Calculated properties

Calculations on BaSrAgB2S6 [Cm] with LDA (remark: doubtful: it includes the strain energy of another functional's geometry) yield an energy of mixing from Ba2AgB2S6 and Sr2AgB2S6 in the C2/m structure of 2.108 meV/atom.